With r²SCAN+rVV10, we obtain for the reaction Ge-S + HBr → Ge-Br + H-S of one molecule with one Ge-S bond in GeS2 in the amorphous state (with the unreacted molecule near a typical 2.21 Å bond between the Ge to be attacked (4 S neighbors) and the leaving S (2 Ge neighbors, bond angle 98°)) (remark: a learned potential made the glass) a net Bader charge of the germanium atom under attack of 1.34 e, a net Bader charge on the departing S of -0.69 e, a Bader charge of the bromine from the molecule of -0.24 e and a Bader charge on the transferred H atom of 0.20 e.
With harmonic transition-state theory on optB88-vdW//rev-vdW-DF2, we obtain for the reaction SiFN(CH3)2* → N(CH3)2* + SiF* on Ni/Si-terminated NiSi(010) (axes b < a < c) (remark: the same calculation in rev-vdW-DF2 missed its lab check on barriers) a log₁₀ of the forward rate constant kf (s⁻¹) at 200 °C of 10.5, a log₁₀ of the forward rate constant kf (s⁻¹) at 300 °C of 11.0, a log₁₀ of the forward rate constant kf (s⁻¹) at 400 °C of 11.4 and a log10 of the reverse rate constant in s⁻¹ at 300 °C, per site at unit coverages of 11.9.
Calculations on the loss of one H atom from adsorbed CH3OH to the Mo(321) surface, leaving CH3O* and H*, at a (CH3)3CN precoverage of 3.0 per nm² (simulation cell of 1.67 nm² in the surface plane) with harmonic transition-state theory on rev-vdW-DF2 (remark: this method missed its lab check on clean surfaces' barriers; the layer has a lower arrangement that the search missed; the search may have missed a lower arrangement of the layer) yield a log₁₀ of the forward rate constant kf (s⁻¹) at 200 °C of 11.7, a log₁₀ of the forward rate constant kf (s⁻¹) at 300 °C of 12.0, a log₁₀ of the forward rate constant kf (s⁻¹) at 400 °C of 12.2 and a log10 of the reverse rate constant in s⁻¹ at 300 °C, per site at unit coverages of -4.5.
With r²SCAN, we obtain for an O atom (bonded to 2 In and 2 Zn; 3.09 Å from the defect) at an O vacancy holding one H (charge -1; as H on metal; the missing O was bonded to 5 Zn; nearest metals Zn at 1.8 Å, Zn at 1.9 Å, Zn at 2.1 Å, Zn at 2.2 Å and Zn at 2.3 Å) in indium zinc oxide (amorphous, 1 In per 2 Zn) (remark: such values missed their lab check; a learned potential made the glass; it may ionize in a larger cell; metals trap two of the electrons, and in HSE06 such forms are almost never as stable as charge +1) a ¹⁷O C_Q of -1.93 MHz and an asymmetry ηQ of the quadrupole coupling tensor of 0.54.
With HSE06, we obtain for V_P-Mg_In in InP (lowest-energy structure taken separately for each charge) an Ω_rel at q = 0 of -12.1 Å3, a lower bound over defect orientations of the formation energy change per unit tensile biaxial strain in the (001) plane, defect charge 0 of 30 meV/%, a largest (most positive or least negative) strain derivative of the formation energy among defect orientations, (001) biaxial tension, q = 0 of 87 meV/%, a minimum ∂E_form/∂ε over orientations, uniaxial tension along [110] with lateral relaxation, charge state 0 of 6 meV/% and a maximum ∂E_form/∂ε over orientations, uniaxial tension along [110] with lateral relaxation, charge state 0 of 80 meV/%.
With ωB97X-D3(BJ), we obtain for a reaction intermediate for the protolytic cleavage RhClF5 + HCl → RhCl2F4 + HF (gas phase) (quartet, whose only reacting bonds are the old Rh-F and the new H-F, off the path) a distance between the Rh and F atoms whose bond is broken in the reaction of 2.19 Å, a Mayer bond order of the Rh–F bond broken in the reaction of 0.29, a distance between the H and Cl atoms whose bond is broken in the reaction of 1.95 Å, a Mayer bond order of the H–Cl bond broken in the reaction of 0.20, a Rh–Cl distance (bond formed in the reaction) of 3.68 Å and a Mayer bond order for the rhodium–chlorine bond established in the course of the reaction of 0.00.
With r²SCAN on r²SCAN+rVV10 geometries, we obtain for a C atom (bonded to N and 3 C) of intact adsorbed Ta(NtBu)(NEt2)3 on clean (0001) surface of β-Si3N4 (surface coverage 0.67 nm⁻²) (remark: the surface is metastable, as it has a lower form) a C Bader charge (ground state) of 0.47 e, a Bader charge on core-ionised C, counting the hole's positive charge of -0.66 e and a Bader electrons gained by the adsorbate upon core-hole creation (overestimates the charge transfer) of 0.14.
With HSE06, we obtain for the Na_Ga defect in GaAs (lowest-energy structure taken separately for each charge) (remark: the spin is unsure) an acceptor level (-/0) above Ev of 0.21 eV, a pressure dependence of the (0/-1) level above EV, d(ET − EV)/dP of -7 meV/GPa and a linear pressure coefficient of E_CBM − ε(0/-1) of 124 meV/GPa.
With r²SCAN+rVV10, we obtain for Nd-substituted polar orthorhombic HfO2 with Nd on 6.25% of cation sites and 1.56% of the O sites vacant to compensate it ((111) film, 0% biaxial strain, one Hf30Nd2O63 SQS) an average bond distance of Nd to its bonded neighbors of 2.345 Å and an ECN of O of 3.3.
Calculations on Li_Ga-Be_Ga in β-Ga2O3 [C2/m, monoclinic] (charge -2, spin 1/2, on the Ga site with 4 O at a mean 1.84 Å and the Ga site with 6 O at a mean 2.00 Å, about C1 symmetry, nucleus: Ga with 4 O at 1.82 to 1.86 Å, 3.57 Å from the atom with the most spin) with HSE06 (remark: the isotropic part lacks core polarization) yield a Fermi contact term for ⁶⁹Ga of -7.71 MHz and a b(⁶⁹Ga) (axial hf term, A∥ = a + 2b) of 0.38 MHz.
Calculations on Si on Zr's site next to Si on Zr's site in monoclinic ZrO2 [P21/c] (charge +1, C1 symmetry, local vibrational mode: the 3rd highest of 3, mainly a stretch of O-Si) with r²SCAN yield a normalized kinetic energy distribution (KED) weight in the mode for a neighboring O atom 1.66 Å away from the defect's Si of 0.54, a normalized kinetic energy distribution (KED) weight in the mode for a neighboring O atom 1.64 Å away from the defect's Si of 0.21, a proportion of the vibrational mode's kinetic energy carried by the defect Si with the smaller separation from its closest O of 0.12, a normalized kinetic energy distribution (KED) weight in the mode for a neighboring O atom 1.65 Å away from the defect's Si of 0.04 and a normalized kinetic energy distribution (KED) weight in the mode for a neighboring O atom 1.77 Å away from the defect's Si of 0.03.
Calculations on the reaction Co(tmeda)Cl2(g) + HCHO(g) → Co(s) + CH3N(CH3)CHCHN(CH3)CH3(g) + CO(g) + H2(g) + 2 HCl(g) (tmeda: tetramethylethylenediamine) with ωB97M(2) with measured sublimation enthalpies (remark: the same calculation in ωB97M-V missed its lab check) yield a heat of reaction at 298 K (ΔH) of 2.61 eV.